Computed values

| compound | system | method | remark | result |
|---|---|---|---|---|
| tetragonal (P42/nmc) HfO2 with Si on 6.25% of the cation sites | clamped to the polar phase's (001) plane at -3% biaxial strain, in its own lowest orientation, one quasi-random Hf30Si2O64 cell | HSE06 on r²SCAN+rVV10 geometries | not checked against measurements; the tetragonal cell is distorted, and is tetragonal only on average | calculated Eg (counting any defect levels) 6.11 eV |
| AlN (wurtzite), La content 8.33% of cation sites | biaxially strained (-3%) (0001) film, single Al44La4N48 SQS, coherent polarization reversal through the layered hexagonal phase | HSE06 on r²SCAN+rVV10 geometries | - | calculated Eg (at the transition state) 3.27 eV |
| rutile-type TiO2 with 1 La and 1 V substituted on the Ti sublattice per 8-formula-unit cell | space group P1, fully optimized lattice, most stable atomic arrangement found | HSE06 on r²SCAN+rVV10 geometries | not checked against measurements; the rutile cell is partly reconstructed | calculated Eg 3.71 eV |
| P21/c ZrO2 containing clusters of neighboring substitutional Ce atoms at an overall cation fraction of 12.5% | Zr28Ce4O64 supercell, zero stress | r²SCAN | not checked against measurements | calculated Eg (counting any defect levels) 2.38 eV |
| monolayer PtSe2 on a polar monolayer of CuInP2Se6 | √3×√3 on 1×1 cells, rotated by 30°, the polar layer strained to fit, the polar layer's dipole towards PtSe2, which lies on its side with the Cu | optB86b-vdW | not checked against measurements | calculated Eg 1.08 eV |
| Mg-doped tetragonal (P42/nmc) HfO2 with Mg on 3.12% of cation sites and compensating vacancies on 1.56% of O sites | on a (001) polar-phase template at -1% epitaxial strain, in its own energetically favored orientation, one Hf31MgO63 quasirandom configuration | HSE06 on r²SCAN+rVV10 geometries | not checked against measurements; the tetragonal cell is distorted, and is tetragonal only on average | calculated Eg (counting any defect levels) 6.00 eV |
| polar orthorhombic (Pca21) ZrO2 with Nb on 12.5% of the cation sites and compensating vacancies on 3.12% of the cation sites | stress-free, one quasi-random Zr27Nb4O64 cell | LDA | not checked against measurements | calculated Eg (counting any defect levels) 2.99 eV |
| magnesium-doped Hf0.5Zr0.5O2 in the polar Pca2_1 phase, Mg on 3.12% of cation sites with compensating V_O on 1.56% of O sites | (111) film, biaxial strain ε = -1%, one quasi-random cation arrangement in a Zr16Hf15MgO63 cell | HSE06 on r²SCAN+rVV10 geometries | not checked against measurements | calculated Eg (counting any defect levels) 5.27 eV |
| wurtzite GaN with La on 33.3% of the cation sites | (0001) film at +2% biaxial strain, one quasi-random Ga32La16N48 cell | HSE06 on r²SCAN+rVV10 geometries | this method missed its lab check | calculated Eg (counting any defect levels) 2.25 eV |
| layered hexagonal AlN constrained to remain unbuckled with B/(total cations) = 25% and the dopants filling entire cation rows along the c direction | Al36B12N48 supercell, zero stress | HSE06 on r²SCAN+rVV10 geometries | this method missed its lab check | calculated Eg (counting any defect levels) 2.87 eV |
| tetragonal (P42/nmc) ZrO2 with Ge on 6.25% of the cation sites | stress-free, one quasi-random Zr30Ge2O64 cell | HSE06 | not checked against measurements | calculated Eg (counting any defect levels) 5.82 eV |
| a 5-layer stack of WSe2 in AbA BcB AbA CaC AbA stacking | sites lettered from the bottom, anions in capitals | HSE06 on r²SCAN+rVV10 geometries | not checked against measurements | calculated Eg 1.63 eV |
| Ca2ZrO4 (Ruddlesden-Popper) | (001) film, ε_biaxial = 0%, SG Pbca | HSE06 on r²SCAN+rVV10 geometries | not checked against measurements | calculated Eg 5.60 eV |
| tetragonal P42/nmc HfO2 with Ce substituting 12.5% of the cations | σ = 0, single SQS configuration, Hf28Ce4O64 | r²SCAN+rVV10 | not checked against measurements; the tetragonal cell is distorted, and is tetragonal only on average | calculated Eg (counting any defect levels) 2.26 eV |
| tetragonal (P42/nmc) Hf0.5Zr0.5O2 with Ca on 6.25% of the cation sites and compensating vacancies on 3.12% of the O sites | clamped to the polar phase's (001) plane at 0% biaxial strain, in its own lowest orientation, one quasi-random Hf15Zr15Ca2O62 cell | LDA | not checked against measurements; the tetragonal cell is distorted, and is tetragonal only on average | calculated Eg (counting any defect levels) 3.96 eV |
| (Ga, Cl)-codoped TiO2 in the α-PbO2 structure (1 Ga_Ti + 1 Cl_O in 8 f.u.) | space group P1, fully optimized lattice, most stable atomic arrangement found | HSE06 on r²SCAN+rVV10 geometries | not checked against measurements; the α-PbO2-type cell's phonons weren't tested | calculated Eg 4.02 eV |